Simulation summary

## Cs2AgInCl6 double perovskite (Fm-3m)
RPBE results
highest Γ-point phonon frequency of the simulation cell: 247.0 cm⁻¹

## calcite-type vanadium(III) borate
SevenNet-0 (machine-learned potential) results
highest Γ-point phonon frequency of the simulation cell: 1057 cm⁻¹

## ordered Sn0.5Ge0.5Se (P4/mmm, No. 123)
LDA results
highest Γ-point phonon frequency of the simulation cell: 129.4 cm⁻¹

## ordered Sn0.25Ge0.25Si0.5O2 (Imm2, No. 44)
rigid-ion Morse (force field) results
highest Γ-point phonon frequency of the simulation cell: 1025 cm⁻¹